DFT results

Al2 Bi3 In2 P1 in P3m1, on the lattice of In2Al2PSb3 by DFT (r2SCAN) -> mean nearest-neighbour (NN) spacing 2.603 Å, mean distance d_avg of the 4 nearest atoms from the Bi site 2.737 Å
F1 Ge1 N1 Sn1 Sr6 in F-43m, on the lattice of Sr6SnPbNF by hybrid DFT (HSE06) -> mean nearest-neighbour (NN) spacing 2.780 Å, mean distance d_avg of the 12 nearest atoms from the Ge site 3.705 Å
Rb3 Sb1 Te3 in R3m, on the lattice of Cs3SbTe3 by DFT (PBEsol) -> mean nearest-neighbour (NN) spacing 3.161 Å, mean distance d_avg of the 7 nearest atoms from the Rb site 3.885 Å
Ga2Se3 in Cc, on the lattice of Ga2S3 by DFT (r2SCAN) (remark: doubtful: two programs disagree under PBEsol) -> mean nearest-neighbour (NN) spacing 2.335 Å
HfTiPd in P4/nmm, on the lattice of HfTiCu by DFT (r2SCAN) -> mean nearest-neighbour (NN) spacing 2.743 Å, mean distance d_avg of the 13 nearest atoms from the Pd site 2.903 Å
Ge1 La3 in Pm-3m, on the lattice of La3Sn by DFT (PBEsol) -> mean nearest-neighbour (NN) spacing 3.499 Å, mean distance d_avg of the 12 nearest atoms from the Ge site 3.499 Å
Ag2 B1 Li6 in Fm-3m, on the lattice of Pd6Ag2B by DFT (r2SCAN) -> mean nearest-neighbour (NN) spacing 2.273 Å, average distance from the Li site to the atoms in its nearest-neighbour shell 2.104 Å
B19 TiPt in Pmma, +2% biaxial strain in the (001) plane, other dimensions held by DFT (r2SCAN) -> mean nearest-neighbour (NN) spacing 2.751 Å, min. Ti–1NN distance 2.751 Å, distance from Ti to its farthest first-shell neighbor 3.060 Å
Ba1 Ca1 Cs2 Se4 Zn1 in Cm, +3% biaxial strain in the (010) plane, other dimensions held by DFT (r2SCAN) -> mean nearest-neighbour (NN) spacing 2.929 Å, min. Ca–1NN distance 2.783 Å, distance from Ca to its farthest first-shell neighbor 2.814 Å
B1 C1 La4 Pd2 Zn2 in I4/mmm, +2.4% uniaxial strain along [100], other dimensions held by DFT (r2SCAN) -> mean nearest-neighbour (NN) spacing 2.506 Å, min. B–1NN distance 1.942 Å, distance from B to its farthest first-shell neighbor 1.942 Å
Al1 As1 In1 P1 in Pmm2, -3.6% biaxial strain in the (010) plane, other dimensions held by DFT (r2SCAN) -> mean nearest-neighbour (NN) spacing 2.394 Å, min. In–1NN distance 2.499 Å, distance from In to its farthest first-shell neighbor 2.546 Å
Cs3PS3 in R3m, +1.5% uniaxial strain along [1-100], other dimensions held by DFT (r2SCAN) -> mean nearest-neighbour (NN) spacing 2.702 Å, min. Cs–1NN distance 3.462 Å, distance from Cs to its farthest first-shell neighbor 4.456 Å
Mg1 Ni1 O2 in Pmmm, -4.5% uniaxial strain along [001], other dimensions held by hybrid DFT (HSE06) -> mean nearest-neighbour (NN) spacing 1.994 Å, min. Mg–1NN distance 1.994 Å, distance from Mg to its farthest first-shell neighbor 2.092 Å
Ge2 Pb1 Te3 in Cm, +2% biaxial strain in the (001) plane, other dimensions held by DFT (r2SCAN) -> mean nearest-neighbour (NN) spacing 2.859 Å, min. Te–1NN distance 2.792 Å, distance from Te to its farthest first-shell neighbor 3.717 Å
Cd3 Ga2 in P-3m1, on the lattice of Ag3Ga2 by DFT (PBEsol) -> mean nearest-neighbour (NN) spacing 2.595 Å, average distance from the Cd site to the atoms in its nearest-neighbour shell 2.850 Å
Pb2MgSnTe4 in R3m, +2% biaxial strain in the (11-20) plane, other dimensions held by hybrid DFT (HSE06) -> mean nearest-neighbour (NN) spacing 3.069 Å, min. Te–1NN distance 2.921 Å, distance from Te to its farthest first-shell neighbor 3.448 Å
As1 Au1 Ba2 in R-3m, on the lattice of Ba2AuP by DFT (r2SCAN) -> mean nearest-neighbour (NN) spacing 3.276 Å, mean distance d_avg of the 6 nearest atoms from the As site 3.224 Å
O8 Sn1 Ti3 in P-43m, on the lattice of Zr3SnO8 by hybrid DFT (HSE06) -> mean nearest-neighbour (NN) spacing 2.063 Å, mean distance d_avg of the 8 nearest atoms from the Ti site 2.204 Å
beta-silver aluminium oxide, +4.5% uniaxial strain along [001], other dimensions held by DFT (r2SCAN) -> mean nearest-neighbour (NN) spacing 1.933 Å, min. O–1NN distance 1.774 Å, distance from O to its farthest first-shell neighbor 1.786 Å
copper cadmium germanium sulfide (Cu2CdGeS4) in I-4, on the lattice of Cu2ZnGeS4 by DFT (r2SCAN) -> mean nearest-neighbour (NN) spacing 2.260 Å, mean distance d_avg of the 4 nearest atoms from the Cd site 2.465 Å
Ag1 Al1 Sc1 Sn1 in Pmmm, on the lattice of ScAgGaSn by DFT (r2SCAN) -> mean nearest-neighbour (NN) spacing 2.995 Å, mean distance d_avg of the 12 nearest atoms from the Al site 3.020 Å
Pt1 Ru1 in Pmma, on the lattice of RuRh by DFT (r2SCAN) -> mean nearest-neighbour (NN) spacing 2.629 Å, mean distance d_avg of the 12 nearest atoms from the Pt site 2.682 Å
Sc2 Zn2 Zr1 in I4/mmm, on the lattice of Mg2Sc2Zr by DFT (r2SCAN) -> mean nearest-neighbour (NN) spacing 3.065 Å, mean distance d_avg of the 12 nearest atoms from the Zn site 3.097 Å
Mg1 Pb2 S4 Sn1 in C2/m, on the lattice of MgPb2SnSe4 by DFT (PBEsol) -> mean nearest-neighbour (NN) spacing 2.770 Å, mean distance d_avg of the 6 nearest atoms from the S site 2.967 Å